| compound | space group | system | theory | remark | result |
|---|---|---|---|---|---|
| AgIn$_3$S$_8$Sn$_2$ | R3m | - | HSE03 | doubtful: the average over energy may be far from the value at the Fermi level itself, and can even change the other way | DOS near E$_F$ (about ±0.4 eV) 0.059 states/eV per atom |
| Ba5SrLa2In8 | I4/mmm | - | WC | - | DOS near E$_F$ (about ±0.4 eV) 0.728 states/eV per atom |
| V2Pd9Bi | P4/mmm | neutral Pd vacancy (site 4 of 4), 24-atom cell | GGA-PBEsol | - | DOS near E$_F$ (about ±0.4 eV) 0.927 states/eV per atom; spin polarization near the Fermi level 52.02 %; total magnetization of the cell 4.902 μB; largest atomic spin magnetic moment 1.239 μB |
| AgCuO$_4$Ru | Imma | - | r²SCAN | - | DOS near E$_F$ (about ±0.4 eV) 0.235 states/eV per atom; spin polarization near the Fermi level -11.10 %; largest atomic spin magnetic moment 1.600 μB |
| CuO$_2$Sn | P4mm | - | TM | - | DOS near E$_F$ (about ±0.4 eV) 0.455 states/eV per atom |
| C15 Cr$_2$Nb | - | substitutional iron impurity at the chromium site ($\mathrm{Fe_{Cr}}$), 1/16 substitution | r²SCAN | - | DOS near E$_F$ (about ±0.4 eV) 1.107 states/eV per atom |
| CGa$_6$Nb$_{10}$ | P$\bar{3}$1m | substitutional titanium impurity at the niobium site ($\mathrm{Ti_{Nb}}$) (site 1 of 3), 1/30 substitution | HISS | - | DOS near E$_F$ (about ±0.4 eV) 0.422 states/eV per atom |
| Hf$_3$N$_4$Ti$_2$Zr | Cm | - | GGA-PBEsol | - | DOS near E$_F$ (about ±0.4 eV) 0.452 states/eV per atom; mixing enthalpy with respect to C2/m Zr$_2$TiN$_2$ and C2/m Hf$_2$TiN$_2$ -0.271 meV per atom |
| AsMg$_2$Ni$_3$ | P6$_3$/mmc | substitutional silver impurity at the magnesium site ($\mathrm{Ag_{Mg}}$), 1/12 substitution | rev-vdW-DF2 | - | DOS near E$_F$ (about ±0.4 eV) 0.527 states/eV per atom |
| AgLa$_2$Si$_3$ | Fmmm | neutral antisite silver on the silicon sublattice ($\mathrm{Ag_{Si}}$) (site 2 of 2), 24-atom supercell | N12 | - | DOS near E$_F$ (about ±0.4 eV) 0.490 states/eV per atom |
| Ca$_2$CuIrN | P4/mmm | neutral interstitial boron ($\mathrm{B_{i}}$), 30-atom supercell | LDA | - | DOS near E$_F$ (about ±0.4 eV) 0.333 states/eV per atom |
| Ag$_2$I$_6$Rh | R$\bar{3}$ | - | LDA | - | DOS near E$_F$ (about ±0.4 eV) 0.772 states/eV per atom |
| CGe$_3$Si$_2$ | P3m1 | neutral antisite germanium on the carbon sublattice ($\mathrm{Ge_{C}}$), 54-atom supercell | GFN1-xTB (tight binding) | - | DOS near E$_F$ (about ±0.4 eV) 0.293 states/eV per atom |
| Cs$_5$Hg$_{19}$ | I4/m | - | MS0 | - | DOS near E$_F$ (about ±0.4 eV) 0.415 states/eV per atom |
| CNSc$_4$ | P2/m | - | r2SCAN+D3(BJ) | - | DOS near E$_F$ (about ±0.4 eV) 0.675 states/eV per atom |
| Cu$_4$PdSb | F$\bar{4}$3m | neutral vacancy on the antimony sublattice ($\mathrm{V_{Sb}}$), 24-atom supercell | GGA-PBEsol | - | DOS near E$_F$ (about ±0.4 eV) 0.409 states/eV per atom |